Calculated properties

TaNb3 (space group Fm-3m) was studied in WC (remark: doubtful: it includes the strain energy of another functional's geometry), where its mixing energy relative to Nb and Ta in the Im-3m structure equals -1.155 meV/atom. A (110) film of Si2N2O (about 9 Å thick) was studied in GGA-PBEsol, where its conduction band minimum below the vacuum level equals 3.1 eV. The (001) face of perovskite barium zirconium sulfide (space group Pnma, #62) (13.9 Å thin film) was studied in GGA-PBEsol, where its mean nearest-neighbor separation equals 2.574 Å, its slab thickness d between the centres of the outermost atoms equals 13.13 Å and its shortest interatomic contact equals 2.346 Å. Within PBE+D3(BJ), As2I2MoTa (space group Cm, #8) is found to have an average layer-to-layer distance of 6.363 Å. Experimentally, Cs2O (R-3m) has an electron affinity of 0.6 eV. The (001) face of Cs2O (cesium oxide) (space group Pnnm, #58) (10.5 Å thin film) was studied in HSEsol, where its conduction band minimum below the vacuum level equals 1.0 eV. S8SnTi3 (space group P-3m1, #164) was studied in DFT-LDA, where its mean density of states in a window of roughly ±0.4 eV centred on E_F equals 0.225 states/eV per atom. The Sb_As defect (site 2 of 2) in ordered InP0.6As0.4 (space group Cm, #8) (substituted fraction x = 1/6) was studied in PET-MAD-S 1.6 (machine-learned potential), where its substitutional energy equals 0.6 eV. Within MACE-MPA-0 (machine-learned potential), a neutral O vacancy (site 1 of 2) in LiO (space group P-62m) (36-atom cell, Li-rich) is found to have a formation energy E_f of -2.2 eV. HfO8SnZr2 (space group I-4, #82) was studied in SevenNet-l3i5 (machine-learned potential), where its ΔE_f equals -2.9 eV per atom. The (001) face of LaNbO4 (lanthanum niobate) (space group I4_1/a, #88) (8.6 Å thin film) was studied in GGA-PBEsol, where its IP equals 6.9 eV. Within GGA-PBEsol, Ag5GaTa2 (space group P-4m2, #115) is found to have a mean density of states in a window of roughly ±0.4 eV centred on E_F of 0.547 states/eV per atom. Se substituting for I (next to 2 I) in SbI3Cl8 (space group P-1) (8.33% Se) was studied in HSE06@PBE (remark: doubtful), where its computed max. energy gap near E_F equals 0.780 eV. The Vac_Ca× defect in sodalite-type tetracalcium trialuminate (pure-element reservoirs, 46-atom supercell) was studied in GGA-PBE, where its formation energy E_f equals 9.6 eV. As measured, HfO2 (phase not stated) has an electron affinity of 2.5 eV. The (110) face of anatase hafnium oxide (7.0 Å thin film) was studied in GGA-PBEsol, where its conduction band minimum below the vacuum level equals 2.5 eV. Al2Pd (space group Fm-3m, #225) was studied in GGA-PBE, where its length of lattice vector a equals 5.943 Å, its calculated density equals 5.074 g cm⁻³, its mean nearest-neighbor separation equals 2.574 Å and its shortest interatomic contact equals 2.574 Å. The (010) face of As2Ga3P (space group Imm2, #44) (11.8 Å thin film) was studied in RPBE+D3, where its conduction band minimum below the vacuum level equals 3.8 eV.